DFT results

Within r²SCAN, a neutral V_Pt center (site 2 of 3) in ZnPt₄Ca₂Si₃ (space group #115) (40-atom simulation cell, with respect to the elemental phases) is found to have a formation energy of 1.74 eV.